MgSb2S4 in Pnma
functional: r²SCAN+rVV10
bulk modulus B0: 37 GPa